First-principles data

Y₂Si₂O₇ [P2₁/m, monoclinic]; SevenNet-0 (machine-learned potential); formation energy from the elements -3.3 eV atom⁻¹
AgZrSb [Pnma, orthorhombic]; LDA (remark: doubtful: it includes the strain energy of another functional's geometry); formation energy from the elements -0.3 eV atom⁻¹
FeGaV₆ [Pm-3, cubic]; RPA@r2SCAN; formation energy from the elements -0.2 eV atom⁻¹
ZnIr₂Ta₂ [P4/mbm, tetragonal]; TM (remark: doubtful: it includes the strain energy of another functional's geometry); formation energy from the elements -0.3 eV atom⁻¹
Mg2Hf2Mn [I4/mmm]; r²SCAN; formation energy from the elements 0.0 eV atom⁻¹
Ir5NiGe4 [Pm]; LDA (remark: doubtful: it includes the strain energy of another functional's geometry); formation energy from the elements -0.1 eV atom⁻¹
RbAu2PSe4 [I222]; HSE; formation energy from the elements -0.4 eV atom⁻¹
Fe₉Ge [C2/m, monoclinic], FM state; BEEF-vdW (remark: doubtful: it includes the strain energy of another functional's geometry); formation energy from the elements 0.0 eV atom⁻¹